Simulation summary

| Formula | Space group | Functional | Result |
|---|---|---|---|
| Ac1 Na3 O6 Tl2 | #12 | DFT (r2SCAN) | E above hull 68 meV per atom; E_coh 4.00 eV/atom; D_calc 7.46 g/cc; formation energy per atom including spin-orbit coupling -1.658 eV/atom |
| I2 Pb3 Te2 | #12 | hybrid DFT (HSE06) | calculated band gap E_g 1.65 eV |
| HgGaBr | P3m1 | r2SCAN+rVV10 | ΔH_f -0.28 eV/atom |
| C1 In1 Nd3 | #221 | DFT (r2SCAN) | number of 5d electrons per neodymium atom in filled states 2.0; normalized first moment of the occupied Nd 5d projected density of states about E_F -1.56 eV; number of 5s electrons per indium atom in filled states 1.2; normalized first moment of the occupied In 5s projected density of states about E_F -4.95 eV; number of 5p electrons per indium atom in filled states 2.5; normalized first moment of the occupied In 5p projected density of states about E_F -0.90 eV |